DFT results

| formula | symmetry | system | theory | remark | density of electronic states g(E) within roughly 0.2 eV on either side of the Fermi level [states/eV per atom] |
|---|---|---|---|---|---|
| YNi$_{2}$Sb$_{2}$ | - | thin (100)-oriented layer, about 9 Å thick (on the ordered crystal's own axes), with Pd for the outermost Ni | r2SCAN | - | 0.560 |
| VRh3 | P63/mmc | (0001) surface, 12.8 Å film | OFR2 | - | 1.050 |
| CaRh$_{2}$Al$_{2}$ | P4/mbm | - | HSE06 | - | 0.229 |
| CoAl3 | P42/mnm | (100) surface, 15.5 Å film | LDA | - | 0.445 |
| TaNiSi | Pnma | (100) surface, 12.3 Å film | r2SCAN | - | 0.767 |
| Ru2ZnO6 | P42/mnm | (001) surface, 9.1 Å film | PBEsol | - | 0.650 |
| SrMgAg$_{2}$Zn$_{2}$ | P$\bar{3}$m1 | - | PBEsol | - | 0.408 |
| AuCu3 | Pmmm | (110) surface, 4.3 Å film | r2SCAN | doubtful | 0.388 |
| Ca5PdAu4 | - | (110) film, about 8 Å thick, with Cu for the outermost Au | PBEsol | - | 0.560 |
| NbW$_{2}$Ge$_{2}$Si$_{4}$ | I4mm | - | BLYP | - | 0.234 |
| NiAuSn$_{3}$ | P2$_{1}$/c | (001) facet, 8.4 Å film | HISS | - | 0.250 |
| MgRu$_{2}$Al$_{3}$ | - | thin (110)-oriented layer, about 9 Å thick (on the ordered crystal's own axes), with In for the outermost Al | LDA | doubtful | 0.670 |
| AgCu$_{2}$Sn$_{4}$ | R$\bar{3}$m | (10$\bar{1}$1) facet, 7.4 Å film | SOGGA | - | 0.408 |
| Sr$_{2}$Ag$_{2}$Ge | C2/c | - | HSE12s | - | 0.145 |
| Cs$_{3}$Rb$_{3}$Bi$_{2}$ | P3m1 | (11$\bar{2}$0) facet, 16.1 Å film | N12 | - | 0.837 |
| TaMn | Pm$\bar{3}$m | (110) facet, 12.8 Å film | LDA | - | 0.879 |